At the r²SCAN+rVV10 with HSE06 band edges level, Pt at an interstitial site (Pt$_{i}$) in 2H-molybdenum disulfide (in the growth that favours it most) (remark: further charges may be stable) shows a midgap formation energy of 1.82 eV.

At the r²SCAN with HSE06 band edges level, Li at the Sr position (LiSr) in SrMgP$_{3}$O$_{2}$N$_{5}$ (P2$_{1}$/c, monoclinic) (in the growth that favours it most) (remark: further charges may be stable) shows a midgap formation energy of 0.76 eV.

At the r²SCAN with HSE06 band edges level, a Ba vacancy defect (VBa) in BaGe$_{2}$P$_{2}$ (P4$_{2}$mc, tetragonal) (site 2a at 0 0 0, in the growth that favours it most) shows a midgap formation energy of 0.75 eV.

At the r²SCAN+rVV10 with HSE06 band edges level, an Ag-on-Cd antisite (AgCd) in AgCuCdSnSe$_{4}$ (I$\bar{4}$, tetragonal) (in the growth that favours it most) shows a midgap formation energy of 0.37 eV.